Simulation summary

crystal & symmetry & case & functional & remark & result \\
\hline
amorphous InGaZnO$_{4}$ bearing 6.9 OH groups per square nanometer & - & surface Zn atom (bonded to 4 O; 3.5 Å below the adsorbate-free surface's top heavy atom; one of 2 alike) beside reacted AlEt3 (split into C4H10Al (on O) and C2H5 (on Ga)), at a coverage of 0.86/nm² & PBEsol ΔSCF on r2SCAN+rVV10 geometries & its lab check passed, but had no case like this; one small patch, and a learned potential made the glass; the surface is metastable, as it has a lower form; its calibration, in a metal, may not carry over; other products may be lower & Zn 2p3/2 core ionization energy (relative to the vacuum level of the surface with no adsorbate, calibrated using one experimental peak) 1025.96 eV \\
bare Mo(110) & - & reaction Ru(dmbd)(CO)3 → Ru(dmbd)(CO)2* + CO* (Ru(dmbd)(CO)3 = tricarbonyl(2,3-dimethylbutadiene)ruthenium), 1.12 nm² cell & r2SCAN+rVV10 & - & Ru–C separation at the saddle point for the bond that breaks 2.82 Å; lower bound on the imaginary frequency of the transition state 34 cm^-1 \\
clean ruthenium (0001) surface & - & reaction AlMe2(OiPr) → AlMe(OiPr)* + Me* (AlMe2(OiPr) = isopropoxodimethylaluminium) at a full inhibitor layer of acetic acid (bound by AcOH → C2H3O2* + ½ H2; 7.6 per nm²), less one molecule per cell,, cell footprint 1.57 nm², gas pressure set to 10 Pa & transition-state theory on r2SCAN+rVV10 & not checked against measurements; from a constrained structure, not a true saddle; the product can fall back, so it assumes a further step that takes 1 s; with estimated vibrations & log10 of net reaction events per site per second at 150 °C, disregarding competing reactions 2.0; log10 of net reaction events per site per second at 250 °C, disregarding competing reactions 1.1; log10 of net reaction events per site per second at 350 °C, disregarding competing reactions -0.5 \\
beta-silicon nitride & - & Ti incorporated on the Si sublattice, charge -2, spin 1, about Cs symmetry, nucleus: Si with 4 N at 1.72 to 1.74 Å, 4.66 Å from the atom with the most spin & r2SCAN on HSE06 geometries & - & Voronoi spin population of the atom 0.009 electrons \\
Ta (tantalum metal) & Im$\bar{3}$m & substitutional Mo impurity & r2SCAN meta-GGA & - & Ω$_{rel}$ (supercell size: 216 sites) -2.8 Å³; d$_{min}$(defect–Ta) 2.80 Å; Bader charge of the Mo defect atom -0.65 e \\
SiCH2CHCH2 adsorbed on Si-terminated MnP-type RhSi(011) (axes b < a < c) & - & - & r2SCAN+rVV10//rev-vdW-DF2 & the same calculation in rev-vdW-DF2 missed its lab check & formation energy E$_{f}$ with respect to gaseous CH$_{4}$, SiH$_{4}$ and H$_{2}$ 1.92 eV \\
the gas-phase reaction AgBr → Ag + Br & - & - & PBE0-D3(BJ) & - & interatomic distance from silver to the bromine atom of the leaving ligand in the reactant 2.406 Å; total Wiberg-Mayer bond index to the leaving ligand 0.73; k$_{rel}$ (relaxed force constant) of the bond undergoing dissociation 158 N/m; sum of Bader atomic charges over the leaving ligand in the reactant -0.49 e; electronic dissociation energy to unrelaxed fragments 282 kJ mol⁻¹ \\
WSe$_{2}$ (3 layers, stacked AbA BcB CaC) & - & atomic planes listed from the bottom, A/B/C for anions and a/b/c for cations & r2SCAN+rVV10 & not checked against measurements & interlayer binding energy per van der Waals gap 21.64 meV/Å² \\
AlFI$_{2}$(ads) → AlFI(ads) + I(ads) on NiAl(110) with mixed Al/Ni termination & - & - & rev-vdW-DF2 & this method missed its lab check & E$_{TS}$ relative to the gas-phase reactant -2.03 eV \\
gaseous IrH(CO)4⁺ & - & doublet, cation of: tetracarbonylhydridoiridium & ωB97X-D3(BJ) & - & zero-point energy E$_{ZP}$ 1.138 eV \\
amorphous SiO$_{2}$ surface bearing 4.1 OH groups per nm² & - & reaction O-H* + MoCl5 → O-MoCl4* + HCl at a full inhibitor layer of ethanol (bound by EtOH + OH* → C2H5O* + H2O; 3.4 per nm²), less one molecule per cell,, cell footprint 1.45 nm², gas pressure set to 10 Pa & transition-state theory on r2SCAN+rVV10 & not checked against measurements; from a constrained structure, not a true saddle; one patch of a glass that a learned potential made; the slab has a lower form; with estimated vibrations & log10 of net reaction events per site per second at 250 °C, disregarding competing reactions 2.6; log10 of net reaction events per site per second at 400 °C, disregarding competing reactions 1.9; log10 of net reaction events per site per second at 550 °C, disregarding competing reactions 1.5 \\
gallium–mercury neutral-atom pair in isolation & - & head-on impact, CM-frame energies, lowest electronic state obtained & scalar-relativistic ωB97M-V & not checked against measurements & distance of closest approach r$_{0}$ at E = 1000 eV 0.677 Å; distance of closest approach r$_{0}$ at E = 3000 eV 0.4995 Å \\
P21/c monoclinic phase of Hf$_{0.5}$Zr$_{0.5}$O$_{2}$ with Sc dopants at 6.25% of cation sites and charge-neutralizing O vacancies at 1.56% of sites & - & in-plane lattice fixed to the polar phase's (111) plane at -2% biaxial strain, most stable orientation of this phase, one Hf$_{15}$Zr$_{15}$Sc$_{2}$O$_{63}$ special quasirandom structure & r2SCAN+rVV10 & not checked against measurements; the monoclinic phase is strongly distorted & shortest cell edge in the pseudocubic setting 5.053 Å; second-longest pseudocubic lattice parameter 5.140 Å; max(a$_{pc}$, b$_{pc}$, c$_{pc}$) 5.319 Å \\
loss of OH from Fe(OH)$_{2}$ to give Fe(OH) in the gas phase & - & - & CCSD(T)//ωB97X-D3(BJ) & not checked against measurements; a ground state's spin is unsure & energy required to break the bond at T = 0 K 4.64 eV \\
hydroxylated monoclinic HfO2(-111), with 2.3 terminal OH and 2.3 bridging OH per nm² & - & band of the skeletal bend at Mo bonded to five C and O (mixed with the skeletal bend at C bonded to Mo and O; skeletal bend at O bonded to C and Hf; the 2nd highest in wavenumber of 3 such; 2 modes per cell) at the reacting site after the step Mo(CO)6 → Mo(CO)5* + CO, 1.3 nm² cell & r2SCAN+rVV10 & not checked against measurements; the product may have lower forms & per-cell infrared absorption intensity for light polarized normal to the surface 14 km/mol \\
aqueous cleavage of the Si-O bond of Si(OH)3-OC2H5 (a cluster model of deposited SiO2) by F⁻ & - & associative attack at 1 molar etchant, with 3 more water molecules included explicitly & PBE0-D3(BJ)/SMD//B3LYP-D4 & this method missed its lab check; the change with temperature is unreliable & log10 of the per-bond transition state theory rate in s⁻¹ at 80 °C in 1 M etchant 0.2 \\
surface reaction CH$_{3}$CH$_{2}$CH_ads → CH$_{3}$CH$_{2}$C_ads + H_ads on single-crystal Ni(111) & - & - & rev-vdW-DF2 & this method missed its lab check; the saddle is mainly another motion than the bond's breaking & activation energy from the adsorbed reactant 0.15 eV \\
a-In–Ga–Zn–O with cation ratio In:Ga:Zn = 2:2:1 & - & O atom (bonded to 2 In and 1 Zn at 1.85 to 2.07 Å), pristine, quenched model 6 & r2SCAN meta-GGA & such values missed their lab check; a learned potential made the glass & C_Q (e²qQ/h) of ¹⁷O 4.36 MHz; asymmetry parameter of the nuclear quadrupole interaction 0.29 \\
tetragonal perovskite barium titanium oxide & - & In incorporated on the Ti sublattice & HSE06 hybrid DFT & the perfect host is probably unstable at 0 K; this charge state isn't settled & In–O nearest-neighbour bond length for charge 0 2.12 Å; off-center displacement of In (charge state 0) 0.09 Å; In–O nearest-neighbour bond length for charge -1 2.13 Å; off-center displacement of In (charge state -1) 0.09 Å \\
the gas-phase dissociative ionization e⁻ + CFBrI2 → CFI2⁺ + Br + 2 e⁻ & - & - & B2GP-PLYP-D3(BJ)//ωB97X-D3(BJ) & this method's mean absolute error is over its lab check's limit & thermodynamic energy threshold E$_{thr}$ at 0 K 10.03 eV \\
the second intermediate in the aqueous cleavage of the Si-N bond of Si(NH2)3-N(CH3)SiH3 (a cluster model of SiCN) by H3PO4 & - & 3 further explicit waters, etchant at 1 mol/L, associative path; at this point: adduct & ωB97M-V/SMD//B3LYP-D4 & - & Si-N Wiberg bond order (bond to the leaving group) 0.46; central Si atomic charge (IAO) 1.74 e; intrinsic atomic orbital (IAO) charge of the departing nitrogen -0.78 e; Wiberg index of the Si–O bond just formed 0.70 \\
antipolar orthorhombic (Pbca) Hf0.5Zr0.5O2 with Ni on 9.38% of the cation sites and compensating vacancies on 4.69% of the O sites & - & stress-free, one quasi-random Zr15Hf14Ni3O61 cell & HSE06 on r2SCAN+rVV10 geometries & not checked against measurements; an electronic state is unsure & highest occupied electronic level measured from that of the polar Pca2_1 structure, with energies lined up at the anions -0.25 eV; conduction-band-minimum shift from the polar Pca21 phase's value, anion-aligned -0.30 eV \\
amorphous SiO2 on amorphous InGaZnO4 (model 2) & - & O atom (bonded to 1 Ga at 1.89 Å, 2 Zn at 1.91 to 2.20 Å and 1 In at 2.09 Å; 2.9 Å into the amorphous InGaZnO4 from the interface) in a stack & HSE06 hybrid DFT & one small model of the interface & IAO atomic charge of oxygen in the electronic ground state -0.99 e \\
4H-silicon carbide & - & B interstitial defect, 4H polytype, charge 0, spin 1/2, about Cs symmetry, nucleus: Si with 4 C at 1.86 to 1.90 Å, 4.38 Å from the atom with the most spin, mean of 2 alike & PBEsol on HSE06 geometries & this charge is never the stable one; rough, as it's sensitive to the k-mesh; the isotropic part lacks core polarization & isotropic hyperfine interaction with the ²⁹Si nucleus -13.4 MHz; ²⁹Si anisotropic hyperfine parameter b (with A∥ = a + 2b) -0.98 MHz \\